formula, space group, system, theory, remark, result
wurtzite AlN, P63mc, "scandium–vacancy complex (Sc_Al–V_N), charge -2, spin 1/2, about C1 symmetry, nucleus: Sc with 3 N at 2.13 to 2.18 Å, part of the defect and with the most spin", PBEsol on HSE06 geometries, -, site spin magnetisation (Voronoi-cell integration) 0.329 electrons
zinc-blende GaP, -, "gallium-site gold, charge -1, spin 1/2, about Cs symmetry, nucleus: P with 4 Ga at 2.36 to 2.38 Å, 7.69 Å from the atom with the most spin, mean of 2 alike", DD-PBE0 on HSE06 geometries, -, site spin magnetisation (Voronoi-cell integration) 0.024 electrons
C, Fd-3m, "Mg on C's site next to a vacancy of C, charge +1, spin 3/2, about C2h symmetry, nucleus: C with 4 C at 1.49 to 1.55 Å, 1.49 Å from the atom with the most spin, mean of 2 alike", r2SCAN on HSE06 geometries, a state with opposed spins is lower; the ground state is unsure, site spin magnetisation (Voronoi-cell integration) -0.006 electrons
hexagonal La2O3, P-3m1, "germanium–hydrogen complex (Ge_La–H_i), charge +1, spin 1/2, about Cs symmetry, nucleus: La with 7 O at 2.33 to 2.75 Å and 1 H at 2.88 Å, 4.03 Å from the atom with the most spin, mean of 2 alike", PBEsol on HSE06 geometries, this charge is never the stable one, site spin magnetisation (Voronoi-cell integration) 0.008 electrons
cubic Y2O3, Ia-3, "yttrium-site titanium, charge +2, spin 1/2, on the Y site with 6 O at a mean 2.28 Å, about C1 symmetry, nucleus: Y with 6 O at 2.21 to 2.39 Å, 2.32 Å from the atom with the most spin", HSE06, -, site spin magnetisation (Voronoi-cell integration) -0.008 electrons; s-projected spin magnetization within the atom's PAW sphere -0.001 electrons; local p-channel spin population (PAW-sphere projection) -0.005 electrons; d-projected spin magnetization within the atom's PAW sphere -0.009 electrons; f-orbital spin population in the atom's PAW sphere 0.001 electrons
HfSiO4, I41/amd, "Co on Hf's site, charge +1, spin 3, about C1 symmetry, nucleus: Co with 5 O at 1.93 to 2.13 Å, part of the defect and with the most spin", DD-PBE0 on HSE06 geometries, "a lower, rearranged state exists; the ground state is unsure", site spin magnetisation (Voronoi-cell integration) 3.254 electrons
monoclinic HfO2, P21/c, "fluorine–yttrium complex (F_O–Y_Hf), charge +1, spin 1/2, on the O site with 3 Hf at a mean 2.08 Å, about C1 symmetry, nucleus: Hf with 7 O at 2.04 to 2.24 Å, 2.15 Å from the atom with the most spin", r2SCAN on HSE06 geometries, -, site spin magnetisation (Voronoi-cell integration) -0.012 electrons
ordered Hf0.5Zr0.5O2, Pc, "tantalum–vacancy complex (Ta_Hf–V_O), polar orthorhombic phase, Hf and Zr in alternate (001) planes, charge -2, spin 1/2, on the O site with 1 Hf and 2 Zr at a mean 2.11 Å, about C1 symmetry, nucleus: Hf with 7 O at 2.05 to 2.27 Å, 3.45 Å from the atom with the most spin", HSE06, -, site spin magnetisation (Voronoi-cell integration) 0.001 electrons; d-projected spin magnetization within the atom's PAW sphere 0.001 electrons
diamond cubic Si, -, "sulfur–hydrogen complex (S_Si–H_i), charge 0, spin 1/2, about C3v symmetry, nucleus: Si with 4 Si at 2.35 to 2.37 Å, 3.81 Å from the atom with the most spin, mean of 6 alike", DD-PBE0 on HSE06 geometries, the cell is far too small for this state, site spin magnetisation (Voronoi-cell integration) 0.015 electrons
zinc-blende SiGe, F-43m, "interstitial Cr, an ordered alloy, charge +1, spin 5/2, about Td symmetry, nucleus: Si with 4 Ge at 2.40 Å, 4.62 Å from the atom with the most spin, mean of 12 alike", PBEsol on HSE06 geometries, -, site spin magnetisation (Voronoi-cell integration) 0.010 electrons
monoclinic ZrO2, -, "oxygen-site tellurium, charge -1, spin 1/2, on the O site with 3 Zr at a mean 2.09 Å, about C1 symmetry, nucleus: Zr with 7 O at 2.06 to 2.26 Å, 3.22 Å from the atom with the most spin", PBEsol on HSE06 geometries, -, site spin magnetisation (Voronoi-cell integration) 0.056 electrons
α-quartz SiO2, -, "gallium–zirconium complex (Ga_Si–Zr_Si), charge 0, spin 1/2, about C1 symmetry, nucleus: Si with 4 O at 1.61 to 1.63 Å, 3.21 Å from the atom with the most spin", r2SCAN on HSE06 geometries, "HSE06, which gave the structure, may spread the hole too far", site spin magnetisation (Voronoi-cell integration) 0.000 electrons